Calculated properties

Formula, Case, Functional, Remark, Log10 of the total one-step unimolecular decomposition rate by way of monomers in s⁻¹ (400 °C)
gaseous Cu(iPr-amd), "10 Pa in 100 Pa of N2, iPr-amd: N,N'-diisopropylacetamidinate", unimolecular rate theory on PBE0-D3(BJ), "the same calculation in ωB97M-V missed its lab check on main-group rates; the vapour is mostly oligomers, which may decompose faster; faster routes may be missing", -1.5